crystal, symmetry, system, method, remark, result
"slab model of the tetragonal Hf₀.₅Zr₀.₅O₂ (101) surface (P42/nmc, free-standing, 6 cation layers)", -, "indexed on a 3.6 × 3.6 × 5.2 Å cell, Hf and Zr in alternate planes, with 2 H2O taken up on each face, doped with 1 La for Hf and 1 interstitial H per 45 Å² cell, dopants in the second cation layer at the face with the higher vacuum level before doping", LDA on r2SCAN+rVV10 geometries, not checked against measurements; sensitive to the arrangement of H, "change with doping in E_vac(high) − E_vac(low), with high and low denoting the faces as ranked before doping -0.29 eV"
a regular Hf-O bond near the interface of amorphous HfO2 on amorphous SiO2, -, "0.9 Å into the amorphous HfO2 from interface 2, total charge 0, reaction: Hf-O + H2 → Hf-H + H-O", HISS, one path at one site in one model; the bonds that change differ from those named; not checked against measurements, "forward reaction barrier 1.42 eV; reverse reaction barrier 0.57 eV; energy difference between final and initial states, E_f − Ei 0.84 eV"
amorphous ternary oxide containing gallium and zinc in a mole ratio of 5 to 1, -, "Ga atom (with a share of the trapped electrons; neighbours O at 1.83, 1.90 and 1.95 Å; nearest metal Ga at 2.43 Å; 3.82 Å from the defect) at interstitial H (charge -1; as a hydroxyl; nearest metals Ga at 2.4 Å, Ga at 2.5 Å, Ga at 2.8 Å, Ga at 3.0 Å and Ga at 3.2 Å)", HSE06 on r2SCAN geometries, such values missed their lab check; a learned potential made the glass; metals trap two of the electrons; includes a lasting rearrangement of the glass, ⁷¹Ga quadrupole coupling C_Q (eQV_zz/h) -23.0 MHz; EFG tensor asymmetry 0.54
"a-SiO₂ surface, OH coverage 4.1 nm⁻²", -, "reaction O-H* + O-GeCl3* → (O)2GeCl2* + HCl (later ligand exchange; following O-H* + GeCl4 → O-GeCl3* + HCl; the grafted Ge is bonded to one O of the surface), 1.45 nm² cell", r2SCAN+rVV10, one patch of a glass that a learned potential made, "Bader net atomic charge on the reacting H atom, transition state 0.56 e; Bader net atomic charge on the reacting O atom, transition state -1.41 e; Bader net atomic charge on the reacting Ge atom, transition state 2.23 e; Bader net atomic charge on the reacting Cl atom, transition state -0.58 e"
monoclinic ZrO2, P21/c, "Ga on Zr's site next to a vacancy of O, in its lowest form at each charge", DD-r2SCAN, the supercell may bias an open shell's anisotropy; not checked against measurements, "strain derivative of the defect formation energy, dE_f/dε, for biaxial tension in the (001) plane, q = +2, EF at the VBM 95 meV/%; dE^f/dε under [100] uniaxial tension, charge state +2, EF = EV 56 meV/%"
bixbyite In2O3, Ia-3, "Cd on In's site, charge 0, spin 1/2, on the In site with 6 O at a mean 2.19 Å, about C2 symmetry, nucleus: In with 6 O at 2.13 to 2.23 Å, 2.22 Å from the atom with the most spin, mean of 2 alike", DD-PBE0 on HSE06 geometries, the isotropic part lacks core polarization, "Fermi contact hyperfine parameter a of ¹¹⁵In -62.4 MHz; axial component of the ¹¹⁵In hyperfine tensor, (A∥ − a_iso)/2 0.66 MHz"
A-type La₂O₃, -, "Zr-for-La substitution adjacent to an O-site vacancy, in its lowest form at each charge", DD-r2SCAN, not checked against measurements, "lowest principal value of the elastic dipole tensor for q = +3, EF = E_VBM (positive = expansive) -9.1 eV; intermediate principal component of the defect elastic dipole in charge state +3, Fermi energy at the valence-band maximum, positive for a defect that expands the host -8.8 eV; largest eigenvalue of the defect force-dipole tensor at charge +3, with the Fermi level at the valence band edge (positive when the defect expands the lattice) 1.1 eV"
Si₃N₄/GaN (polar faces), -, Si atom (bonded to 4 N at 1.70 to 1.80 Å; 1.8 Å from the defect's centre; 2.6 Å into the amorphous Si3N4 from the interface at the Ga face (0001) of GaN) at an N dangling bond (backed by two Si) (charge -1; 3.2 Å into the amorphous Si3N4 from the interface at the Ga face (0001) of GaN) in a stack, HSE, one small model of the interface; the defect has rebonded away from its first site, net charge on Si from ground-state IAO population analysis 1.47 e
hydroxylated (11̄02) surface of α-Al₂O₃ with OH coverages of 4.1 nm⁻² (terminal) and 4.1 nm⁻² (bridging), -, "Cl atom (bonded to Al of the surface; accepting 2 H bonds from O) of reacted SiH2Cl2 (split into ClH2Si (on O) and Cl (on Al)), coverage 0.82 per nm²", PBEsol ΔSCF on r2SCAN+rVV10 geometries, not checked against measurements; other products may be lower, Cl 2p3/2 binding energy shift relative to Cl bonded to Si in gas-phase SiH₂Cl₂ -2.55 eV
clean diamond(100)-(2×1) surface with symmetric dimers, -, "C atom (in C2H3O2; bonded to 3 H and C) of reacted acetic acid (split into C2H3O2 (on C) and H (on C)), coverage 0.99 per nm²", r2SCAN ΔSCF on r2SCAN+rVV10 geometries, other products may be lower, "EB(C 1s) (adsorbate-free surface E_vac = 0, calibrated to one experimental line) 290.36 eV; XPS chemical shift of C 1s from the substrate component -0.59 eV; initial-state C 1s chemical shift referenced to the substrate signal -1.92 eV; final-state component of the C 1s CLS (referenced to the substrate line) 1.33 eV"
bare In0.5Ga0.5As(110), -, "Cl atom (bonded to Ga of the surface) of reacted Si2Cl6 (split into Cl5Si2 (on As) and Cl (on Ga)), coverage 0.69 per nm²", HSE06 ΔSCF on r2SCAN+rVV10 geometries, not checked against measurements; the alloy is an ordered stand-in; other products may be lower, Cl 2p3/2 binding energy shift relative to Cl bonded to Si in gas-phase Si₂Cl₆ -3.70 eV
oxygen-deficient antipolar Pbca HfO₂ with cation fractions of 12.5% Y and 6.25% Ti compensated by vacancies at 3.12% of the oxygen positions, -, "stress-free, one quasi-random Hf26Y4Ti2O62 cell", r2SCAN+rVV10, not checked against measurements, smallest of the three pseudocubic lattice parameters 5.029 angstrom; intermediate pseudocubic lattice constant 5.095 angstrom; long-axis lattice parameter of the pseudocubic cell 5.231 angstrom